Calculated properties

clean (110) surface of GaAs following HCl adsorption to a coverage of 0.7 molecules/nm², 1.35 nm² surface cell / r2SCAN+rVV10 / mean Bader charge before the modification (surface Ga bonded to 1 Cl of the added atoms): 0.68 e / mean Bader charge after the modification (surface Ga bonded to 1 Cl of the added atoms): 0.99 e / mean length of the intact back bonds to As before the modification (surface Ga bonded to 1 Cl of the added atoms): 2.416 Å / mean length of the intact back bonds to As after the modification (surface Ga bonded to 1 Cl of the added atoms): 2.468 Å
Li/Hf co-doped rocksalt GaN with 12.5% Li and 25% Hf on the cation sites, unstressed, disorder represented by a single Ga30Hf12Li6N48 quasirandom cell / HSE06 on r2SCAN+rVV10 geometries (remark: the same calculation in r2SCAN+rVV10 missed its lab check) / energy relative to the wurtzite phase: 312.2 meV per formula unit
surface reaction Ru(CO)4(a) → Ru(CO)3(a) + CO(a) on Al-terminated RuAl(100) with H preadsorbed at 13.0 atoms nm⁻², surface cell area 1.07 nm² / harmonic transition-state theory on optB88-vdW//rev-vdW-DF2 (remark: the same calculation in rev-vdW-DF2 missed its lab check on clean surfaces' barriers; the layer rearranges into a higher form than its reference, and a lower one may exist; it may split as it lands; the saddle has no imaginary mode on a rigid slab; may be too fast, as any rise to the separated fragments isn't counted) / log10 of the forward rate constant in s⁻¹ (200 °C): 11.6 / log10 of the forward rate constant in s⁻¹ (300 °C): 11.8 / log10 of the forward rate constant in s⁻¹ (400 °C): 11.9
Al_4 cluster on α-cristobalite SiO2(101) (2.4 OSiMe3/nm², 2.4 OH/nm²), most stable flat-lying geometry / r2SCAN+rVV10 (remark: the flat form isn't level) / shortest Al-Al distance within the cluster: 2.54 Å / shortest distance to a surface H atom: 3.26 Å / net Bader charge on the cluster: 0.08 e / net Hirshfeld spin moment on the cluster: 2.0 μB / adhesion energy against the free cluster frozen in this shape (positive if bound): 0.33 eV
gas-phase protolysis Ni(CH2CHCH2)Cp + CH3CH2OH → Ni(CH3CH2O)Cp + CH3CHCH2 / PBE0-D3(BJ)//ωB97X-D3(BJ) (remark: the same calculation in ωB97M-V missed its lab check on transition metals' reaction enthalpies) / reaction enthalpy at 298 K: 10.7 kJ/mol
corundum (Al2O3), Te at the O position (Te_O), total magnetic moment 1 μB for q = -1 and 0 μB for q = -2 / DFT (r2SCAN) (remark: one charge is never the lowest (negative U); from an extrapolated curve; such barriers missed their lab check, and real ones can be far lower) / Marcus capture barrier (electron capture at charge -1): 0.34 eV
gaseous Ta(OEt)5, name: pentaethoxotantalum / G0W0@ωB97X-D3(BJ)//ωB97X-D3(BJ) (remark: not checked against measurements) / binding energy of occupied level 19 (counted from the highest, with levels of like energy grouped): 19.8 eV / binding energy of occupied level 20 (counted from the highest, with levels of like energy grouped): 20.1 eV / binding energy of occupied level 21 (counted from the highest, with levels of like energy grouped): 23.7 eV / binding energy of occupied level 22 (counted from the highest, with levels of like energy grouped): 29.8 eV / binding energy of occupied level 23 (counted from the highest, with levels of like energy grouped): 30.3 eV
orthorhombic Ta3N5, Pb at the Ta position (Pb_Ta), 8f position, CN = 6 (N), average neighbour distance 2.09 Å / hybrid DFT (HSE06) / distance from the Pb atom to its nearest neighbour, N (charge +3): 2.11 Å / displacement of the Pb atom from the lattice site (charge +3): 1.79 Å / distance from the Pb atom to its nearest neighbour, N (charge -1): 2.07 Å / displacement of the Pb atom from the lattice site (charge -1): 0.13 Å / distance from the Pb atom to its nearest neighbour, N (charge -3): 2.18 Å / displacement of the Pb atom from the lattice site (charge -3): 0.26 Å